N2H4-adsorbed hydroxylated m-HfO2 (-111) surface, 2.3 bridging and 2.3 terminal OH groups/nm², coverage 0.76 × 10¹⁴ cm⁻², molecular state; r²SCAN+rVV10; surface deformation energy 0.21 eV; distortion energy of the adsorbate, E_dist,ads 0.02 eV; interaction energy between the deformed adsorbate and the deformed surface -1.98 eV; nonlocal vdW term of the adsorption energy -0.24 eV; zero-point energy change upon adsorption (ΔZPE) 0.11 eV; highest adsorbate harmonic frequency 3521 cm-1
O3(ads) on a-SiO2, Si-CH3 site density 4.1 /nm², coverage 0.69 × 10¹⁴ cm⁻², molecular state; r²SCAN+rVV10 (remark: one small patch, and a learned potential made the glass; at best metastable, as a reacted form is lower in r2SCAN+rVV10); surface deformation energy 0.01 eV; distortion energy of the adsorbate, E_dist,ads 0.00 eV; interaction energy between the deformed adsorbate and the deformed surface -0.37 eV; nonlocal vdW term of the adsorption energy -0.21 eV; zero-point energy change upon adsorption (ΔZPE) 0.03 eV; highest adsorbate harmonic frequency 1238 cm-1
Ta(NMe2)5 adsorbed on bare α-Al2O3(0001), coverage 0.73 × 10¹⁴ cm⁻², molecular state; r²SCAN+rVV10 (remark: partly dissociated, with a bond stretched by over 18%; at best metastable, as a reacted form is lower in r2SCAN+rVV10); surface deformation energy 1.34 eV; distortion energy of the adsorbate, E_dist,ads 2.73 eV; interaction energy between the deformed adsorbate and the deformed surface -6.81 eV; nonlocal vdW term of the adsorption energy -1.02 eV
W(CO)6 on NH2/H-terminated Si(100)-(2×1), one of each per dimer, with the NH2 groups all on one side of the dimer row, coverage 0.85 × 10¹⁴ cm⁻², molecular state; r²SCAN+rVV10; surface deformation energy 0.08 eV; distortion energy of the adsorbate, E_dist,ads 0.01 eV; interaction energy between the deformed adsorbate and the deformed surface -0.53 eV; nonlocal vdW term of the adsorption energy -0.42 eV
trisilylamine adsorbed on β-Si3N4(0001) with 6.0 NH2 and 6.0 NH per nm², coverage 0.67 × 10¹⁴ cm⁻², molecular state; r²SCAN+rVV10; surface deformation energy 0.04 eV; distortion energy of the adsorbate, E_dist,ads 0.06 eV; interaction energy between the deformed adsorbate and the deformed surface -0.58 eV; nonlocal vdW term of the adsorption energy -0.33 eV